{"compound": "Zr-Ti-W compound ZrTiW12", "space_group": "Cmmm", "method": "TPSS", "remark": "doubtful: it includes the strain energy of another functional's geometry", "energy of mixing from TiW6 and ZrW6 in the Fmmm structure [meV/atom]": 0.797}